Computed values

Q: What does GGA-PBE give for rhombohedral LaTi₂Be₉ (No. 166)?
A: The largest atomic moment is 0.64 μB, the magnetisation is 0.17 T, the size of the spin polarisation at Fermi level is 14 % and the lead of parallel spins over the best other order is 6 meV per magnetic atom.

Q: What does r2SCAN+U give for triclinic NaCo₂O₄ (No. 2)?
A: The largest atomic moment is 1.04 μB, the magnetisation is 0.00 T and the lead of parallel spins over the best other order is -15 meV per magnetic atom.
In experiments on Na0.5CoO2 (alloy, Pmmn), the ordered moment is 0.34 μB (for Co, Co1 site (larger moment), low temperature, neutron diffraction).